Simulation summary

Calculations on As_2O≡Ga• near Al<sub>2</sub>O<sub>3</sub> on cation-terminated In<sub>0.5</sub>Ga<sub>0.5</sub>As(001) (0.5 Å into the In0.5Ga0.5As from interface 2, the lower cation-terminated (001) face of In0.5Ga0.5As against Al2O3, total charge 0, reaction: Ga-H + HF → Ga-F + H2) with r2SCAN meta-GGA (remark: one path at one site in one model; only H's modes are counted, with one too many at the saddle; not checked against measurements) yield a zero-point correction to the forward barrier (with hydrogen) of -0.050 eV, a zero-point correction to the forward barrier (with deuterium) of -0.035 eV, a zero-point correction to the reverse barrier (with hydrogen) of 0.041 eV, a zero-point correction to the reverse barrier (with deuterium) of 0.029 eV, a zero-point correction to the reaction energy (with hydrogen) of -0.091 eV and a zero-point correction to the reaction energy (with deuterium) of -0.064 eV. With r2SCAN meta-GGA, we obtain for intact Zn–O bond near the amorphous HfO<sub>2</sub>/amorphous InGaZn<sub>4</sub>O<sub>7</sub> interface (1.9 Å into the amorphous InGaZn4O7 from interface 2, total charge 0, reaction: among the atoms of Zn-O + HF, a step that breaks Zn-O, Zn-F, O-Hf, Hf-O and O-H and forms Zn-F, O-Hf, O-H and Hf-O) (remark: one path at one site in one model; a more direct path may be much lower; may include a change elsewhere in the stack; an end point may not be fully relaxed; only H's modes are counted; not checked against measurements) a zero-point correction to the forward barrier (with hydrogen) of -0.046 eV, a zero-point correction to the forward barrier (with deuterium) of -0.033 eV, a zero-point correction to the reverse barrier (with hydrogen) of -0.050 eV, a zero-point correction to the reverse barrier (with deuterium) of -0.036 eV, a zero-point correction to the reaction energy (with hydrogen) of 0.004 eV and a zero-point correction to the reaction energy (with deuterium) of 0.003 eV. With r2SCAN meta-GGA, we obtain for a regular O atom near the interface of amorphous SiO2 on amorphous InGaZnO4 (model 2) (6.6 Å into the amorphous InGaZnO4 from interface 1, total charge +1, reaction: O-H → H on another O, sought towards the channel's middle) (remark: one path at one site in one model; only H's modes are counted; not checked against measurements) a zero-point correction to the forward barrier (with hydrogen) of -0.134 eV, a zero-point correction to the forward barrier (with deuterium) of -0.095 eV, a zero-point correction to the reverse barrier (with hydrogen) of -0.115 eV, a zero-point correction to the reverse barrier (with deuterium) of -0.081 eV, a zero-point correction to the reaction energy (with hydrogen) of -0.019 eV and a zero-point correction to the reaction energy (with deuterium) of -0.013 eV. Calculations on a-HfO<sub>2</sub>/a-InGa<sub>3</sub>Zn<sub>2</sub>O<sub>8</sub> interface with a nearby oxygen vacancy (5.8 Å into the amorphous HfO2 from interface 1, total charge +1, reaction: H in the O vacancy → the vacancy + H on a nearby anion) with r2SCAN meta-GGA (remark: one path at one site in one model; may include a change elsewhere in the stack; a lower spin state wasn't relaxed; only H's modes are counted; not checked against measurements) yield a zero-point correction to the forward barrier (with hydrogen) of -0.066 eV, a zero-point correction to the forward barrier (with deuterium) of -0.047 eV, a zero-point correction to the reverse barrier (with hydrogen) of -0.192 eV, a zero-point correction to the reverse barrier (with deuterium) of -0.136 eV, a zero-point correction to the reaction energy (with hydrogen) of 0.126 eV and a zero-point correction to the reaction energy (with deuterium) of 0.089 eV. With r2SCAN meta-GGA, we obtain for a Si dangling bond with two C back-bonds and one N back-bond near the nitridated SiO2/4H-SiC(11-20) interface (0.6 Å into the 4H-SiC from interface 2, total charge 0, reaction: Si-H + HF → Si-F + H2) (remark: one path at one site in one model; only H's modes are counted; not checked against measurements) a zero-point correction to the forward barrier (with hydrogen) of -0.117 eV, a zero-point correction to the forward barrier (with deuterium) of -0.083 eV, a zero-point correction to the reverse barrier (with hydrogen) of -0.062 eV, a zero-point correction to the reverse barrier (with deuterium) of -0.044 eV, a zero-point correction to the reaction energy (with hydrogen) of -0.056 eV and a zero-point correction to the reaction energy (with deuterium) of -0.039 eV. With r2SCAN meta-GGA, we obtain for an N dangling bond (backed by two Si) near the interface of Si<sub>3</sub>N<sub>4</sub> on the polar faces of GaN (2.4 Å into the amorphous Si3N4 from interface 2, the N face, (000-1), of GaN against Si3N4, total charge 0, reaction: N-H + H′2 → N-H′ + HH′) (remark: one path at one site in one model; an end point may not be fully relaxed; more than one step, with one saddle converged; the path dips below its start; only H's modes are counted; not checked against measurements) a zero-point correction to the forward barrier (with hydrogen) of -0.027 eV, a zero-point correction to the forward barrier (with deuterium) of -0.019 eV, a zero-point correction to the reverse barrier (with hydrogen) of -0.027 eV, a zero-point correction to the reverse barrier (with deuterium) of -0.019 eV, a zero-point correction to the reaction energy (with hydrogen) of 0.000 eV and a zero-point correction to the reaction energy (with deuterium) of 0.000 eV. With r2SCAN meta-GGA, we obtain for an O vacancy near the interface of amorphous Al2O3 on amorphous InGaZn4O7 (2.2 Å into the amorphous InGaZn4O7 from interface 1, total charge +1, reaction: H in the O vacancy → the vacancy + H on a nearby anion) (remark: one path at one site in one model; only H's modes are counted; not checked against measurements) a zero-point correction to the forward barrier (with hydrogen) of -0.054 eV, a zero-point correction to the forward barrier (with deuterium) of -0.038 eV, a zero-point correction to the reverse barrier (with hydrogen) of -0.203 eV, a zero-point correction to the reverse barrier (with deuterium) of -0.144 eV, a zero-point correction to the reaction energy (with hydrogen) of 0.149 eV and a zero-point correction to the reaction energy (with deuterium) of 0.105 eV. With r2SCAN meta-GGA, we obtain for a Si dangling bond (backed by three Si, a model of the Pb1 centre) near the interface of SiO<sub>2</sub>/Si(001) interface (model 2) (1.1 Å into the Si from interface 2, total charge +1, reaction: Si-H + H on an anion → bare Si + H2) (remark: one path at one site in one model; the H2 is bound to the site; only H's modes are counted; the same calculation in HSE06 missed its lab check) a zero-point correction to the forward barrier (with hydrogen) of -0.120 eV, a zero-point correction to the forward barrier (with deuterium) of -0.085 eV, a zero-point correction to the reverse barrier (with hydrogen) of -0.032 eV, a zero-point correction to the reverse barrier (with deuterium) of -0.023 eV, a zero-point correction to the reaction energy (with hydrogen) of -0.088 eV and a zero-point correction to the reaction energy (with deuterium) of -0.062 eV. With r2SCAN meta-GGA, we obtain for a Si dangling bond (three Si back-bonds) near the interface of SiO<sub>2</sub> on Si<sub>0.75</sub>Ge<sub>0.25</sub>(001) coherently strained to Si (0.8 Å into the Si0.75Ge0.25 from interface 2, total charge -1, reaction: Si-H → H in one of that atom's back bonds) (remark: one path at one site in one model; a carrier stays in the bands, so the reacting atoms have another charge; only H's modes are counted; the same calculation in HSE06 missed its lab check) a zero-point correction to the forward barrier (with hydrogen) of -0.059 eV, a zero-point correction to the forward barrier (with deuterium) of -0.041 eV, a zero-point correction to the reverse barrier (with hydrogen) of -0.033 eV, a zero-point correction to the reverse barrier (with deuterium) of -0.023 eV, a zero-point correction to the reaction energy (with hydrogen) of -0.026 eV and a zero-point correction to the reaction energy (with deuterium) of -0.018 eV. Calculations on V_O defect in the interface region of Si<sub>4</sub>O<sub>5</sub>N<sub>2</sub> on Si(001) (0.8 Å into the amorphous Si4O5N2 from interface 1, total charge 0, reaction: among the atoms of Si-Si + H2, a step that breaks H-H and forms Si-H and Si-H) with r2SCAN meta-GGA (remark: one path at one site in one model; a more direct path may be much lower; only H's modes are counted; not checked against measurements) yield a zero-point correction to the forward barrier (with hydrogen) of -0.037 eV, a zero-point correction to the forward barrier (with deuterium) of -0.026 eV, a zero-point correction to the reverse barrier (with hydrogen) of -0.100 eV, a zero-point correction to the reverse barrier (with deuterium) of -0.071 eV, a zero-point correction to the reaction energy (with hydrogen) of 0.063 eV and a zero-point correction to the reaction energy (with deuterium) of 0.045 eV. With r2SCAN meta-GGA, we obtain for a-Al<sub>2</sub>O<sub>3</sub>/a-In<sub>3</sub>GaZn<sub>2</sub>O<sub>8</sub> interface with a nearby oxygen vacancy (5.2 Å into the amorphous Al2O3 from interface 1, total charge +1, reaction: H in the O vacancy → the vacancy + H on a nearby anion) (remark: one path at one site in one model; only H's modes are counted; not checked against measurements) a zero-point correction to the forward barrier (with hydrogen) of -0.040 eV, a zero-point correction to the forward barrier (with deuterium) of -0.028 eV, a zero-point correction to the reverse barrier (with hydrogen) of -0.143 eV, a zero-point correction to the reverse barrier (with deuterium) of -0.101 eV, a zero-point correction to the reaction energy (with hydrogen) of 0.103 eV and a zero-point correction to the reaction energy (with deuterium) of 0.073 eV. Calculations on an O vacancy near the HfO<sub>2</sub>/SiO<sub>2</sub>/Si<sub>0.75</sub>Ge<sub>0.25</sub>(001) interface (Si<sub>0.75</sub>Ge<sub>0.25</sub> strained to Si) (2.6 Å into the amorphous SiO2 from interface 1, the upper (001) face of Si0.75Ge0.25 against SiO2, total charge 0, reaction: among the atoms of Si-Si + H2, a step that breaks H-H and forms Hf-O, Si-H and Si-H) with r2SCAN meta-GGA (remark: one path at one site in one model; a more direct path may be much lower; the reactants have a lower arrangement; only H's modes are counted; not checked against measurements) yield a zero-point correction to the forward barrier (with hydrogen) of 0.005 eV, a zero-point correction to the forward barrier (with deuterium) of 0.004 eV, a zero-point correction to the reverse barrier (with hydrogen) of -0.117 eV, a zero-point correction to the reverse barrier (with deuterium) of -0.083 eV, a zero-point correction to the reaction energy (with hydrogen) of 0.122 eV and a zero-point correction to the reaction energy (with deuterium) of 0.087 eV.